Simulation summary

| crystal | method | remark | minimum migration barrier over directions, relative to the bulk value [eV] | migration barrier in the easiest direction minus the bulk's, plus the segregation energy [eV] |
|---|---|---|---|---|
| diffusion of the pair of substitutional Si and a vacancy on Ni sites along the Σ3 (111)[1-10] symmetric tilt grain boundary in CsCl-type NiAl | RPBE | not checked against measurements; a path might leave an antisite behind; the defect's lowest form includes an antisite, and might come apart; a lower path may exist | -0.17 | -1.41 |
| diffusion of the interstitial H along the Σ3 (112)[1-10] symmetric tilt grain boundary in rock-salt TiN | RPBE | not checked against measurements | 0.97 | -1.59 |